Simulation summary

When a S-on-N substitution (next to 3 In and 3 Sc) in rhombohedral In2 N5 Sc3 (R-3m) (6.67% S substitution) is calculated with PBEsol, the lattice parameter a is 3.248 Å, the unit cell dimension c is 39.68 Å, the mean dopant–neighbour distance over the 6 closest atoms is 2.492 Å and the lattice volume change on a per-atom basis is 3.450 %.